Calculated properties

According to r2SCAN+rVV10, trigonal CaAg2(CO3)2 (P-3, #147) has an electron effective mass m* of 0.65 m₀.